Within DFT (r2SCAN), In segregant at the Ta-terminated Mo(110)/WC-type TaN(0001) coincidence interface (A = 1.05 nm² per solute, coincidence lattice of 15:14 surface meshes, azimuthal rotation 0.4°, TaN strained by 1.4% and -0.7%) (remark: not checked against measurements; an idealized interface, with no sites tried inside the TaN; the host has moments that may be an artifact) is found to have a free-surface segregation energy of a substitutional solute in molybdenum, segregated to the Mo fracture surface (negative if bound) of -2.24 eV.

Zr at the Σ5 (001) twist grain boundary in bcc Mo (one solute atom per 0.99 nm²) was studied in DFT (r2SCAN) (remark: not checked against measurements), where its free surface segregation energy E_seg (bulk Mo substitutional reference, as-cleaved solute site, exothermic negative) equals -1.16 eV.